Simulation summary

Crystal & Space group & System & Method & Remark & Result \\
\hline
ZrO$_{2}$ (polar orthorhombic Pca2₁) doped with Ca on 3.12% of the cation sublattice and charge-balanced by vacancies on 1.56% of O sites & - & coherently strained (111) film, +1% biaxial, disorder represented by one Zr$_{31}$CaO$_{63}$ quasirandom cell, single ferroelectric domain, 1-axis long, 3-axis parallel to the fluorite-referenced polarization & r²SCAN+rVV10 & not checked against measurements & elastic stiffness coefficient c44 (Voigt notation) 79 GPa; elastic stiffness coefficient c55 (Voigt notation) 73 GPa; elastic stiffness coefficient c66 (Voigt notation) 106 GPa \\
Ru (elemental ruthenium) & No. 194 & Mo impurity on the (0001) surface, unreconstructed, B-type step (close-packed, triangular microfacet) on the vicinal (01$\bar{1}$9) surface, mean terrace width 10.5 Å, alternating A and B steps, one Mo per 8.1 Å of step edge, relative to Mo substituting for a surface-layer Ru atom at the terrace centre & RPBE on rescaled PBEsol geometries & not checked against measurements & relative energy of the solute on a step-edge Ru lattice site 0.05 eV; site energy of the solute embedded in the lower terrace in place of a top-layer ruthenium atom at the step foot -0.19 eV; site energy as a step-attached adatom (extra Ru atom referenced to the bulk) 0.64 eV; E$_{site}$ (solute adatom on the terrace, μ_Ru = E$_{bulk}$ per atom) 1.31 eV \\
Ne–Cl pair (neutral atoms, isolated) & - & lowest-energy state found, classical scattering from the repulsive branch, as a function of c.m. collision energy & scalar-relativistic MP2 & not checked against measurements & momentum transfer cross-section σ$_{mt}$ at a collision energy of 100 eV 2.31 Å²; momentum transfer cross-section σ$_{mt}$ at a collision energy of 300 eV 1.31 Å² \\
La$_{2}$MgNi$_{2}$ & No. 127 & r2SCAN-relaxed structure & r²SCAN+SOC & - & average carrier speed at the Fermi level 3.74 ×10⁵ m/s \\
diffusion of Zn along the fcc Cu Σ5 (310)[001] symmetric tilt GB & - & - & DFT-r2SCAN & this method missed its lab check; may depend on the cell's width & Q along [1$\bar{3}$0] (formation + migration) 1.08 eV; activation energy in the easiest direction minus the bulk value -1.10 eV; Q$_{gb}$,min − Q$_{bulk}$ + E$_{seg}$ -1.28 eV \\
the gas-phase dissociative electron attachment e⁻ + P(vinyl) → P + C2H3⁻ & - & - & B2GP-PLYP-D3(BJ)//ωB97X-D3(BJ) & not checked against measurements & thermochemical threshold E$_{th}$(0 K) 2.95 eV \\
the gas-phase dissociation AsH2(OtBu) → AsH(OtBu) + H & - & - & r²SCAN-D4//ωB97X-D3(BJ) & not checked against measurements & bond dissociation energy (BDE) at 0 K 2.79 eV \\
aqueous conversion of [In(C2H4N4)(OH)(H2O)4]²⁺ (octahedral, singlet, ligand bound by 1 ring N, protonated at ring N) to [In(C2H4N4)(OH)(H2O)5]²⁺ (pentagonal bipyramidal, singlet, ligand bound by 1 ring N, protonated at ring N) & - & balanced by liquid water; ligand, in any protonation state: 3-amino-1,2,4-triazole & r²SCAN-D4/SMD//B3LYP-D4 with no outer waters & not checked against measurements & standard Gibbs free energy change at 25 °C 25.1 kJ mol⁻¹ \\
amorphous WO$_{3}$ with an OH density of 4.1 nm⁻², as a model of native W oxide & - & reaction O-H* + RuCp2 → O-Ru(C5H5)* + CpH (RuCp2 = bis(cyclopentadienyl)ruthenium), A = 1.46 nm², P = 10 Pa & transition-state theory on r²SCAN+rVV10 & this method missed its lab check on sticking probabilities; an approximate top, which may be no true saddle; one patch of a glass that a learned potential made; with estimated vibrations & Arrhenius activation energy of the surface reaction starting from the adsorbed state at 250 °C 1.07 eV; base-10 logarithm of the Arrhenius A factor for reaction from the adsorbed precursor state in s⁻¹ at 250 °C 13.1; log10(k/s⁻¹) from the adsorbed state at 250 °C 2.8; base-10 logarithm of the reverse rate coefficient in s⁻¹ at 250 °C 12.2; log10 of the reaction probability per impingement at T = 250 °C -5.7 \\
O vacancy near the interface of SiO$_{2}$ on Si$_{3}$N$_{4}$ & - & 2.6 Å deep in the a-SiO$_{2}$ layer measured from interface 2, bonded to 2 Si & DFT-r2SCAN & one site in one model; one charge is only metastable; the same calculation in HSE06 missed its lab check & defect level (+1/0) above E$_{V}$ of a-Si$_{3}$N$_{4}$ -0.40 eV \\
the gas-phase dissociative ionization e⁻ + Si(NH2)(NMe2)3 → Si(NH2)(NMe2)2 + NMe2⁺ + 2 e⁻ & - & - & ωB97M-V//ωB97X-D3(BJ) & not checked against measurements; a ground state's spin is unsure; the ion is taken intact, though it has a lower isomer & thermochemical threshold E$_{th}$(0 K) 13.14 eV \\
PtCl₂(CO)₂ + HCOOH → Pt(HCOO)Cl(CO)₂ + HCl (gas-phase protonolysis) & - & - & ωB97X-D3(BJ) & - & reaction entropy change ΔS at 298 K and a pressure of 1 bar -28.6 J/(mol K); ZPE contribution to the enthalpy of reaction -10.3 kJ mol⁻¹ \\
β-Si$_{3}$N$_{4}$(0001) (6.0 NH$_{2}$/nm², 6.0 NH/nm²) & - & surface N atom (bonded to 2 H and Si, and to Mg of the adsorbate; donating an H bond to N; 0.1 Å above the adsorbate-free surface's top heavy atom) beside intact adsorbed MgCp2, θ = 0.67 nm⁻² & r²SCAN ΔSCF on r²SCAN+rVV10 geometries & its lab check passed, but had no case like this; partly dissociated, with a bond stretched by over 18% & N 1s BE (vs. E$_{vac}$ of the adsorbate-free surface, one-point calibration to experiment) 402.47 eV; N 1s binding energy shift relative to the substrate peak 2.05 eV; initial-state term of ΔE$_{B}$(N 1s) relative to the substrate line 1.42 eV; core-hole screening contribution to the N 1s BE shift relative to the substrate signal 0.63 eV \\
the aqueous oxidation of the Ge-H bond of GeH(GeH3)2-H (a cluster model of germanium) by H2SO5 & - & 3 further explicit waters, etchant at 1 mol/L, its parts already together, one-step oxidation & r²SCAN-D4/SMD//B3LYP-D4 & this method missed its lab check; the change with temperature is unreliable; B3LYP-D4 and ωB97M-V disagree, so the saddle may be misplaced; ωB97M-V's barriers for Ge and SiGe are far above those from measured etch rates & base-10 logarithm of the per-bond Eyring rate in s⁻¹ at 80 °C and a pre-associated etchant concentration of 1 mol L⁻¹ 2.2; base-10 logarithm of the per-bond Eyring rate in s⁻¹ at 130 °C and a pre-associated etchant concentration of 1 mol L⁻¹ 2.5 \\
amorphous InGaZnO$_{4}$ with 6.9 OH/nm² & - & reaction O-H* + Hf(NMe2)4 → O-Hf(NMe2)3* + HNMe2 (first ligand exchange), 1.16 nm² surface cell & transition-state theory on r²SCAN+rVV10 & this method missed its lab check on barriers; a barrierless path may exist; a higher saddle may lie on the way; a lower path may exist; a more strongly bound state lies off this path; one patch of a glass that a learned potential made & log10 of the rate constant in s⁻¹ from the adsorbed state at 100 °C 3.9; log10 of the rate constant in s⁻¹ from the adsorbed state at 200 °C 5.7; log10 of the rate constant in s⁻¹ from the adsorbed state at 300 °C 6.9; log10 of the rate constant in s⁻¹ from the adsorbed state at 400 °C 7.7 \\
anti-CdI2-type dititanium monoxide & - & r2SCAN-relaxed structure & PBEsol + Boltzmann transport with a constant mean free path & the same calculation in r2SCAN missed its lab check & apparent carrier density 1/(e·abs(⟨R$_{H}$⟩)) at 295 K 2.30 ×10²² cm⁻³; Hall mobility at 295 K normalized to a 1 nm mean free path 1.68 cm² V⁻¹ s⁻¹ \\